HSE12+SOC gives Y2NBi [P4/nmm] (+1% biaxial strain in the (110) plane) a density of states within about 0.2 eV of the Fermi level of 0.024 states/eV per atom, an energy relative to the unstrained cell of 2.693 meV/atom and a mean in-plane stress, positive in tension of 1.826 GPa. WC gives Ru2Rh [P6_3/mmc] a density of states within about 0.2 eV of the Fermi level of 0.991 states/eV per atom. hybrid DFT (HSE06) gives RhGeO4 [Cmmm] a density of states within about 0.2 eV of the Fermi level of 0.324 states/eV per atom, a shear modulus (Hill average) of 119.6 GPa, a Young's modulus (Hill average) of 312.2 GPa, a Poisson's ratio (Hill average) of 0.305, a longitudinal speed of sound in a polycrystal of 7.941 km/s and a transverse speed of sound in a polycrystal of 4.204 km/s. DFT (r2SCAN) gives ScHfTi2O4 [P2/m] (on the lattice of ScHfTi2N4) a density of states within about 0.2 eV of the Fermi level of 0.486 states/eV per atom. DFT (PBEsol) gives Nb4CN [Cmmm] a density of states within about 0.2 eV of the Fermi level of 0.643 states/eV per atom. HSEsol gives IrNi2GaB [P4/mmm] a density of states within about 0.2 eV of the Fermi level of 0.355 states/eV per atom. r2SCAN+rVV10 predicts that NiCu2In [P4/mmm] has a density of states within about 0.2 eV of the Fermi level of 0.452 states/eV per atom and a mean Fermi velocity of 6.308 10⁵ m/s. r2SCAN+SOC predicts that YTi2InC [P4/mmm] (on the lattice of ScTi2InC) has a density of states within about 0.2 eV of the Fermi level of 0.618 states/eV per atom.